Computed values

HSE gives a Ta_{Nb} center in tetragonal YNb2Al4 in I4/mmm (1 in 8) a DOS within ~0.4 eV of EF of 0.383 states/eV per atom.